DFT results

At the DFT-r2SCAN level, Ca<sub>3</sub>FeO<sub>4</sub> [Pmmm] shows a shear modulus of elasticity of 69 GPa and a modulus of elasticity of 173 GPa.
At the r2SCAN+U level, Mn<sub>2</sub>MoF<sub>7</sub> [Cc] shows a shear modulus of elasticity of 18 GPa and a modulus of elasticity of 50 GPa.
According to r2SCAN+U, ammonium copper trifluoride [Fdd2] has a shear modulus of elasticity of 19 GPa and a modulus of elasticity of 51 GPa.
According to DFT-r2SCAN, Zr<sub>2</sub>O<sub>2</sub>Te [I4/mmm] has a shear modulus of elasticity of 72 GPa and a modulus of elasticity of 186 GPa.
At the DFT-r2SCAN level, VGa<sub>3</sub>Sn [R-3m] shows a shear modulus of elasticity of 65 GPa and a modulus of elasticity of 155 GPa.
At the DFT-r2SCAN level, α″-Fe<sub>8</sub>N shows a shear modulus of elasticity of 84 GPa and a modulus of elasticity of 220 GPa.
At the DFT-r2SCAN level, TaMn<sub>2</sub>AlC<sub>2</sub> [P6<sub>3</sub>/mmc] shows a shear modulus of elasticity of 123 GPa and a modulus of elasticity of 301 GPa.
At the r2SCAN+U level, NiAs<sub>2</sub>O<sub>4</sub> [P4<sub>2</sub>/mbc] shows a shear modulus of elasticity of 30 GPa and a modulus of elasticity of 80 GPa.